Computed values

Al(dmap)(CH3) adsorbed on Al/Cu-terminated θ-CuAl2(101), dmap: 1-dimethylamino-2-propoxide / rev-vdW-DF2 / shortest Al–Cu bond length between adsorbate and surface 2.37 Å / shortest bond between an Al atom of the adsorbate and an Al atom of the surface 2.89 Å / shortest O–Al bond length between adsorbate and surface 1.88 Å / Al–C bond length in the adsorbate 1.98 Å / r_max(C–C), adsorbate-internal bonds 1.54 Å / Al–O bond length in the adsorbate 1.90 Å
Al(C2H5)Cl on the (001) face of Al/Cu-terminated η2-CuAl in the b < c < a setting / rev-vdW-DF2 / shortest Al–Cu bond length between adsorbate and surface 2.54 Å / shortest bond between an Al atom of the adsorbate and an Al atom of the surface 2.71 Å / shortest Cl–Al bond length between adsorbate and surface 2.34 Å / Al–C bond length in the adsorbate 1.99 Å / C–H bond length in the adsorbate 1.10 Å / C-C bond length of the adsorbed species 1.53 Å